Calculated properties

## yttrium orthotantalate in I-4m2, #119
LDA results
static k value: 87.2

## aluminium bromide in C2/m, #12
PBE+D3(BJ) results
static k value: 6.6

## wurtzite aluminium arsenide in P6_3mc, #186, +3.6% biaxial strain parallel to (10-10)
PBE results
remark: doubtful
static k value: 12.3
lab value: unstrained AlAs (zincblende, F-43m): static permittivity 10.1 (298 K)

## InPS4 in I-4, #82, +0.75% biaxial strain parallel to (100)
r²SCAN results
static k value: 8.4

## CdS2Se2Zn3 in R3m, #160, +1.2% biaxial strain parallel to (11-20)
r²SCAN results
static k value: 9.5

## tetragonal lithium indate
PBEsol results
static k value: 23.1

## rutile TiO2 in P42/mnm, -0.5% biaxial strain in the (001) plane
PBEsol results
remark: doubtful: two programs disagree under PBEsol
static k value: 459.4
lab value: unstrained TiO2 (rutile, P42/mnm): static permittivity 173 (single crystal, along the principal crystal axis)

## lithium tungsten oxide in Fd-3m, #227
PBEsol results
static k value: 10.0
lab value: Li2WO4 (rhombohedral, R-3): static permittivity 5.5 (ceramic, microwave frequency)

## vacancy-ordered double perovskite rubidium hexachloroplatinate(IV)
PBEsol results
static k value: 6.4

## SrTiN2 in P4/nmm, at 10 GPa
PBEsol results
remark: doubtful
static k value: 27.8

## ordered Sn0.5Si0.5C in P-4m2, #115, using the GeSiC2 cell parameters
PBEsol results
static k value: 11.1

## ordered MgSe0.25Te0.75 in P3m1, #156, -0.5% biaxial strain parallel to (0001)
PBE results
static k value: 8.0

## O6ThZr2 in P-31m, #162
r²SCAN results
static k value: 25.2

## zincblende gallium(III) phosphide in F-43m, #216
PBE results
static k value: 13.0
lab value: static permittivity 11.11 (cubic)

## Ga2Al2PAs3 in Amm2
PBEsol results
remark: doubtful
static k value: 13.0

## aluminium arsenate in I-4, #82, using the AlPO4 cell parameters
PBE results
static k value: 4.4